Calculated properties

Compound, Space group, Case, Theory, Remark, Frequency of the lowest Γ-point optical mode (negative values denote imaginary frequencies) [cm-1]
CrSnO₄, "P2₁3, no. 198", -, PBEsol, -, 51.56
Ga4Al2N4SbP, Cm, -1.5% biaxial strain in the (100) plane, r²SCAN, -, 93.98
Cu₂Al, "C2/m, no. 12", -, EAM (force field), doubtful: it relaxed to a cell whose proportions differ from the given one's by over 8%, 70.27
WNi3In2, P4/mmm, -, HSE06, -, 84.79